Simulation summary

When technetium on the gallium site in zinc-blende GaP (F-43m) (net spin 1 μB at charge +1 and 0 μB at charge 0) is calculated with HISS (remark: such values missed their lab check), the lattice relaxation energy in charge state +1, starting from the relaxed structure of charge state 0 is 0.10 eV, the Huang-Rhys parameter for charge state +1, from the relaxed geometry of charge state 0 is 3.7, the 1D effective phonon energy ħΩ, charge +1, +1/0 CCD is 24 meV, the lattice relaxation energy in charge state 0, starting from the relaxed structure of charge state +1 is 0.10 eV, the Huang-Rhys parameter for charge state 0, from the relaxed geometry of charge state +1 is 3.6 and the 1D effective phonon energy ħΩ, charge 0, +1/0 CCD is 26 meV.